Ag10Cu2Sn3Sb (space group Pm), -1.6% [010] uniaxial strain
functional: DFT (r2SCAN)
average DOS within approximately ±0.4 eV of the Fermi level: 0.242 states/eV per atom
strain energy E_s: 1.122 meV per atom
uniaxial stress (+ tensile, − compressive): -1.290 GPa

anatase hafnium dioxide (space group I41/amd), biaxially strained by -0.5% in the (001) plane
functional: DFT (LDA)
average electron effective mass: 0.59 m_0

BST50 (space group P4/mmm), biaxially strained by +2.4% in the (110) plane
functional: PET-OMat-S (machine-learned potential)
strain energy E_s: 13.27 meV per atom
mean biaxial stress (tension positive): 6.653 GPa

Sr3Hf2SnO9 (space group P-3m1), +1.6% biaxial strain in the (0001) plane
functional: DFT-PBEsol
hole effective mass (harmonic mean over directions): 1.196 m_0
mean biaxial stress (tension positive): 4.710 GPa

Ag (space group Fm-3m), +2.4% uniaxial strain along [110]
functional: EAM (force field)
strain energy E_s: 2.283 meV per atom
uniaxial stress (+ tensile, − compressive): 1.700 GPa

Y3In4AlN8 (space group C222), +1.5% [100] uniaxial strain
functional: DFT-PBEsol
d_max from Al to its first coordination shell: 2.263 Å
mean strain normal to the load axis: -0.346 %

YScInN3 (space group I4mm), biaxially strained by -2% in the (100) plane
functional: DFT-PBE
volume per atom: 12.8 A^3/atom

Al2SbAs (space group Pmn21)
functional: DFT (r2SCAN)
hole effective mass (harmonic mean over directions): 0.334 m_0

IrCoNi2Si4 (space group Pm)
functional: SCAN
average DOS within approximately ±0.2 eV of the Fermi level: 0.326 states/eV per atom

In6AlN7 (space group C2/m)
functional: DFT (LDA)
remark: doubtful: the gap is so narrow that the bands may be crossed or inverted
calculated minimum vertical band gap: 0.774 eV

zirconium monocarbide (space group P63/mmc)
functional: DFT-PBEsol
density: 5.687 g/cm³
avg. NN distance r_NN: 2.228 Å
unit-cell edge length a: 3.859 Å
lattice parameter c: 4.674 Å
average nearest-neighbor distance at the 4-coordinate Zr site: 2.255 Å
measured: ZrC (cubic, Fm-3m): density 6.73 g/cm³ (293 K)

HfNiGe (space group F-43m), biaxially strained by -1% in the (001) plane
functional: DFT-PBEsol
lowest zone-center optical phonon frequency (negative if imaginary): 195.6 cm^-1